* tetragonal Mg3VRh4 in P4/mmm, no. 123, (110) surface plane, thickness t = 10.8 Å: DFT-LDA density of states within about 0.2 eV of the Fermi level 0.664 states/eV per atom, largest spin moment on one atom 0.014 μB
* Ti3MoC3N in R3m, O substituting for C (site 1 of 3), 1 in 12: DFT (r2SCAN) density of states within about 0.4 eV of the Fermi level 0.320 states/eV per atom
* cubic MgZrPdCu in F-43m, no. 216, (110) surface plane, thickness t = 13.6 Å: DFT (r2SCAN) density of states within about 0.2 eV of the Fermi level 0.717 states/eV per atom
* SrPdSb in I41md: r²SCAN+SOC (remark: doubtful: it includes the strain energy of another functional's geometry) energy of formation -1.0 eV per atom
* Hf2Zr2NbN5 in I4mm: BEEF-vdW density of states within about 0.4 eV of the Fermi level 0.316 states/eV per atom
* monoclinic ordered In0.4Ga0.4Al0.2N in Cm, no. 8, Ge_Al center, 25% Ge substitution: r²SCAN+SOC calculated widest gap near the Fermi level 0.981 eV, calculated gap between filled and empty levels 0.000 eV
* stannite-type Cu2HgSnTe4, Ru_Sn center, 1/4 substitution: BLYP (remark: doubtful) net spin moment of the cell 0.184 μB, largest spin moment on one atom 0.057 μB
* MnFe2Ge, thin (110)-oriented layer, ≈8 Å thick, Fe → Ru substitution at the outermost Fe sites: hybrid DFT (HSE06) (remark: doubtful) net moment 1.8 μB per atom
* trigonal Sr5Nb4O15 in P-3m1, no. 164: hybrid DFT (HSE06) energy of formation -3.1 eV per atom
* monoclinic Mn2Fe4PdPtCo4 in C2/m, no. 12: DFT (PBEsol) volume 12 Å³ per atom
* orthorhombic Y2Pt4NiGa3 in C222, no. 21, Si_Ga center (8-fold site), 1/9 substitution: DFT (PBEsol) substitution energy -0.3 eV
* tetragonal K5HBr4 in I4/mmm, no. 139, (001) surface plane, thickness t = 16.0 Å: PET-OMat-S+D3(BJ) (machine-learned potential) surface energy 0.2 J/m²
* rhombohedral Na2YAgI6 in R3, no. 146, neutral V_I center (3-fold site), 30-atom supercell: DFT-LDA (remark: doubtful: the moment doesn't fit the electron count, so bands are partly filled on this k-mesh) net spin moment of the cell 0.822 μB, largest spin moment on one atom 0.140 μB
* ZrPdAl5 in P4/mmm, Pt substituting for Pd, 1 in 4: DFT (PBEsol) density of states within about 0.4 eV of the Fermi level 0.392 states/eV per atom
* ZrNiSi in I4/mmm, (001) surface, 12.9 Å film: r²SCAN+rVV10 work function 3.0 eV
* hexagonal TiPtSi in P6_3mc, no. 186, neutral Pt_Si center, 36-atom supercell: DFT (r2SCAN) mean outward shift of the defect site's first shell of neighbours 0.020 Å, largest shift of a host atom 0.274 Å